Calculated properties

1. Ni2Bi (Fd-3m): DFT (PBEsol) volume 15.2 A^3/atom
2. L12-ordered CrPt3, biaxial ε∥ = +1.5%, (001) plane: DFT (PBEsol) density of states within about 0.2 eV of the Fermi energy 1.213 states/eV per atom, average Fermi velocity 2.905 10⁵ m/s, spin polarization around the Fermi energy 57.84 %, maximum site-projected spin moment 2.709 μB, E_strained − E_unstrained 7.079 meV atom⁻¹, ⟨σ∥⟩ (tension positive) 5.005 GPa; vs observed: unstrained CrPt3 (Pm-3m): ordered moment 2.22 μB (for Cr, 300 K, ordered alloy)
3. orthorhombic Co2Al2PbSi (Imma): MACE-MPA-0 (machine-learned potential) (remark: without LO-TO splitting) highest-frequency Γ mode without LO–TO splitting 365 cm-1
4. trigonal BaRhAsO6 (P312), at the lattice parameters of BaRhSbO6: DFT (PBEsol) computed E_gap 0.00 eV
5. GaAl5As5Sb (P3m1): DFT (PBEsol) (remark: without LO-TO splitting) highest-frequency Γ mode without LO–TO splitting 377 cm-1
6. SnInBiSe (P3m1): DFT-LDA (remark: doubtful: the gap is so narrow that the bands may be crossed or inverted) computed E_gap 0.10 eV
7. tetragonal Ti4AgAl5 (P4/mmm): DFT (PBEsol) density of states within about 0.2 eV of the Fermi energy 0.744 states/eV per atom, Hill shear modulus 61.04 GPa, polycrystalline Young's modulus (Hill) 156.4 GPa, elastic stiffness coefficient c11 207.4 GPa, elastic stiffness coefficient c12 53.44 GPa, elastic stiffness coefficient c13 98.42 GPa
8. rhombohedral BaPd2Au (R-3m): DFT (PBEsol) formation energy from the elements -0.48 eV atom⁻¹
9. tetragonal Cd4SSeTe2 (P-42m), [001]–[100] shear strain: +4.5%: DFT (r2SCAN) frequency of the lowest Γ-point optical mode (negative values denote imaginary frequencies) 39.40 cm-1
10. tetragonal LaRh2B2N (I4/mmm): hybrid DFT (HSE06) density of states within about 0.2 eV of the Fermi energy 0.104 states/eV per atom, Hill shear modulus 90.20 GPa, polycrystalline Young's modulus (Hill) 237.4 GPa, elastic stiffness coefficient c11 305.5 GPa, elastic stiffness coefficient c12 164.5 GPa, elastic stiffness coefficient c13 162.3 GPa
11. CuBSSe (I212121): DFT (PBEsol) shear sound speed (polycrystalline) 3.370 km s⁻¹, Debye temperature from elastic constants 452.6 K
12. B4Al3Sb4As3 (R3m): DFT-LDA (remark: doubtful: it includes the strain energy of another functional's geometry) formation energy from the elements 0.18 eV atom⁻¹
13. Cu2HgBrCl2I (P1): DFT (r2SCAN) formation energy from the elements -0.56 eV atom⁻¹
14. orthorhombic MgZrTiO5 (Cmc21), under an applied pressure of 4 GPa: HSE06+BSE binding energy Eb of the lowest-energy direct exciton 0.991 eV, lowest optically allowed excitonic transition energy 4.141 eV, index of refraction n at a wavelength of 589 nm accounting for electron-hole attraction 2.147
15. stannite-type CuMn2InSe4 (I-42m), biaxial ε∥ = -0.75%, (001) plane: DFT (r2SCAN) computed E_gap 1.20 eV
16. tetragonal Li2CdGeSe4 (I-42m): PET-OMat-S (machine-learned potential) (remark: without LO-TO splitting) highest-frequency Γ mode without LO–TO splitting 272 cm-1